According to PBEsol ΔSCF on r²SCAN+rVV10 geometries, an O atom (bonded to H and C, and to Hf of the surface; donating an H bond to O) of intact adsorbed iPrOH on hydroxylated (-111) surface of monoclinic HfO$_2$ (2.3 terminal OH/nm², 2.3 bridging OH/nm², 2.3 H$_2$O/nm²) (surface coverage 0.76 nm⁻²) (remark: its lab check passed, but had no case like this) has a core-level O 1s binding energy (from the vacuum level of the adsorbate-free surface, calibrated to one measured line) of 538.02 eV and a core-level O 1s binding-energy shift (relative to the substrate's own line) of 3.13 eV.
At the HSE06 ΔSCF on r²SCAN+rVV10 geometries level, an O atom (in CH5O3Si; bonded to O and Si) of the adsorbed product of the step O-SiH2Me* + O3 → O-SiHMe(OOOH)* (earlier: SiH3Me binds at O-H and loses H as H2) on (101)-oriented α-cristobalite SiO$_2$ with a single-silanol surface concentration of 4.9 × 10¹⁴ cm⁻² (surface coverage 0.61 nm⁻²) (remark: its lab check passed, but had no case like this; the product may have lower forms) shows a core-level O 1s binding energy (from the vacuum level of the adsorbate-free surface, calibrated to one measured line) of 538.71 eV and a core-level O 1s binding-energy shift (relative to the substrate's own line) of 0.76 eV.